Crystal & Space group & Functional & Remark & Volume [Å³/atom] \\
\hline
MnZrO3 & R3c & DFT (PBE) & not the ground state & 12.4 \\